We ran WC on CdSiN₂ (space group R-3m) (at the lattice parameters of CdCN₂) and found that its density of states N(E) averaged over approximately EF ± 0.2 eV is 0.172 states/eV per atom and its Fermi-surface average of vF is 3.029 10⁵ m/s. When In₂AlN₂Sb (space group P3m1) is calculated with DFT-LDA (remark: doubtful), the density of states N(E) averaged over approximately EF ± 0.2 eV is 0.259 states/eV per atom. When Ag₄SrSb₂ (space group R-3m) is calculated with HISS, the density of states N(E) averaged over approximately EF ± 0.2 eV is 0.076 states/eV per atom. When HfSc₂Au (space group P4/mmm) is calculated with HSE06 hybrid DFT, the density of states N(E) averaged over approximately EF ± 0.2 eV is 0.755 states/eV per atom and the Fermi-surface average of vF is 3.524 10⁵ m/s. When TaIrAl (space group I4mm) is calculated with HSE06 hybrid DFT, the density of states N(E) averaged over approximately EF ± 0.2 eV is 0.449 states/eV per atom, the Fermi-surface average of vF is 5.263 10⁵ m/s, the shear modulus (VRH average) is 124.8 GPa, the Hill Young's modulus EH is 316.7 GPa, the C11 is 449.1 GPa and the C12 is 98.81 GPa. We ran HSE06 hybrid DFT on W (space group Pm-3n) (+0.75% biaxial strain in the (001) plane) and found that its density of states N(E) averaged over approximately EF ± 0.2 eV is 0.262 states/eV per atom, its strain energy is 3.981 meV atom⁻¹ and its mean in-plane normal stress in the tension-positive convention is 5.273 GPa. We ran r2SCAN meta-GGA on α-molybdenum monoboride (+1.6% isotropic strain within the (100) plane) and found that its density of states N(E) averaged over approximately EF ± 0.2 eV is 0.332 states/eV per atom, its strain energy is 10.33 meV atom⁻¹ and its mean in-plane normal stress in the tension-positive convention is 9.796 GPa. We ran rSCAN on IrGa (space group Pnma) and found that its density of states N(E) averaged over approximately EF ± 0.2 eV is 0.460 states/eV per atom. We ran vdW-DF3-opt2 on V₃S₂ (space group I4/mmm) and found that its density of states N(E) averaged over approximately EF ± 0.2 eV is 0.689 states/eV per atom. When ZrIrLiAl (space group F-43m) (at the lattice parameters of ZrIrCuAl) is calculated with mBEEF, the density of states N(E) averaged over approximately EF ± 0.2 eV is 0.925 states/eV per atom and the Fermi-surface average of vF is 2.519 10⁵ m/s. When FeCuN (space group P4/nmm) (P = 8 GPa) is calculated with DFT-LDA, the density of states N(E) averaged over approximately EF ± 0.2 eV is 1.046 states/eV per atom, the spin polarization near the Fermi level is -42.93 % and the largest on-site spin moment is 1.893 Bohr magnetons. In experiments on unstrained MnNi3 (Pm-3m), the ordered moment is 3.2 μB (for Mn, ordered alloy). When L12 MnNi3 (space group Pm-3m) (+0.8% biaxial strain in the (001) plane) is calculated with rSCAN, the density of states N(E) averaged over approximately EF ± 0.2 eV is 0.503 states/eV per atom, the Fermi-surface average of vF is 4.569 10⁵ m/s, the spin polarization near the Fermi level is -29.13 % and the largest on-site spin moment is 3.623 Bohr magnetons. When CaRhN (space group P4₂/mmc) is calculated with DFT-LDA, the density of states N(E) averaged over approximately EF ± 0.2 eV is 0.438 states/eV per atom. We ran HSE06 hybrid DFT on IrIn₂ (space group C2/m) (under biaxial strain of +4.5% in the (001) plane, other dimensions fixed) and found that its density of states N(E) averaged over approximately EF ± 0.2 eV is 0.382 states/eV per atom, its strain energy is 54.15 meV atom⁻¹ and its mean in-plane normal stress in the tension-positive convention is 8.285 GPa. When TaRhPtCu (space group F-43m) is calculated with DFT (PBEsol), the density of states N(E) averaged over approximately EF ± 0.2 eV is 0.745 states/eV per atom and the Fermi-surface average of vF is 3.638 10⁵ m/s. We ran r2SCAN meta-GGA on TaRh₂ (space group Cmcm) and found that its density of states N(E) averaged over approximately EF ± 0.2 eV is 0.643 states/eV per atom, its direction-averaged Drude plasma frequency is 3.901 eV and its direction-averaged ρλ is 13.81 10⁻¹⁶ Ω m². When MnGa2In6 (space group P-62m) is calculated with DFT-LDA, the density of states N(E) averaged over approximately EF ± 0.2 eV is 0.568 states/eV per atom and the largest on-site spin moment is 3.887 Bohr magnetons. When HfScZn₂ (space group Fm-3m) is calculated with r2SCAN meta-GGA, the density of states N(E) averaged over approximately EF ± 0.2 eV is 0.806 states/eV per atom, the Fermi-surface average of vF is 2.726 10⁵ m/s, the direction-averaged Drude plasma frequency is 3.360 eV and the direction-averaged ρλ is 15.32 10⁻¹⁶ Ω m². When hafnium diantimonide (space group P4/nmm) (+4.5% shear, axes [110] and [001]) is calculated with r²SCAN+rVV10+SOC, the density of states N(E) averaged over approximately EF ± 0.2 eV is 0.325 states/eV per atom, the strain energy is 4.376 meV atom⁻¹ and the tangential stress is 1.345 GPa. When L1₂-ordered Pt₃Ag is calculated with MN12-L (remark: doubtful), the density of states N(E) averaged over approximately EF ± 0.2 eV is 0.863 states/eV per atom. We ran HSE06 hybrid DFT on CrCoGe (space group P63/mmc) and found that its density of states N(E) averaged over approximately EF ± 0.2 eV is 0.449 states/eV per atom, its spin polarization near the Fermi level is -23.29 % and its largest on-site spin moment is 3.356 Bohr magnetons. When In₅N₂PAs₂ (space group R3m) is calculated with EV93, the density of states N(E) averaged over approximately EF ± 0.2 eV is 0.079 states/eV per atom. When tin triphosphide (space group Pmm2) (at the lattice parameters of SnAs₃) is calculated with PBEsol+D3(BJ), the density of states N(E) averaged over approximately EF ± 0.2 eV is 0.375 states/eV per atom. When Zr₃SSeTe₄ (space group P3m1) is calculated with rVV10, the density of states N(E) averaged over approximately EF ± 0.2 eV is 0.243 states/eV per atom, the shear modulus (VRH average) is 18.81 GPa, the Hill Young's modulus EH is 46.93 GPa, the C11 is 79.58 GPa, the C12 is 19.25 GPa and the C13 is 13.57 GPa. We ran DFT (PBEsol) on Sn₂Si₃C₄Ge (space group I-4m2) and found that its density of states N(E) averaged over approximately EF ± 0.2 eV is 0.151 states/eV per atom. We ran r2SCAN meta-GGA on ε-FeSi-type nickel monosilicide (-1% isotropic strain within the (001) plane) and found that its density of states N(E) averaged over approximately EF ± 0.2 eV is 0.303 states/eV per atom, its strain energy is 1.256 meV atom⁻¹ and its mean in-plane normal stress in the tension-positive convention is -1.571 GPa. We ran r²SCAN+SOC on CrIr₃ (space group Pm-3m) and found that its density of states N(E) averaged over approximately EF ± 0.2 eV is 0.684 states/eV per atom, its largest on-site spin moment is 2.479 Bohr magnetons and its maximum absolute local orbital moment is 0.079 Bohr magnetons. We ran DFT-LDA on La₃Al (space group Pm-3m) and found that its density of states N(E) averaged over approximately EF ± 0.2 eV is 1.193 states/eV per atom. We ran DFT (PBEsol) on SrFeCoSi₂ (space group I-4m2) (+1.5% isotropic strain within the (001) plane) and found that its density of states N(E) averaged over approximately EF ± 0.2 eV is 0.592 states/eV per atom, its strain energy is 5.372 meV atom⁻¹ and its mean in-plane normal stress in the tension-positive convention is 3.570 GPa. We ran SCAN on ScTiW₄ (space group F-43m) and found that its density of states N(E) averaged over approximately EF ± 0.2 eV is 0.694 states/eV per atom. When PtSbTe (space group Pmn21) is calculated with AM05, the density of states N(E) averaged over approximately EF ± 0.2 eV is 0.518 states/eV per atom. When Sc6Ga2N (space group Fm-3m) (+1% biaxial strain in the (001) plane, other dimensions held) is calculated with AM05, the density of states N(E) averaged over approximately EF ± 0.2 eV is 0.891 states/eV per atom.